With r2SCAN, we obtain for Sc2Al (P63/mmc) a formation energy per atom of -0.4 eV per atom.

With r2SCAN, we obtain for orthorhombic perovskite YScO3 a formation energy per atom of -3.9 eV per atom.